Simulation summary

CoCu2Al4 [R-3m], (11-20) surface, 6.9 Å film | GGA-PBEsol | net magnetic moment 0.12 μB per atom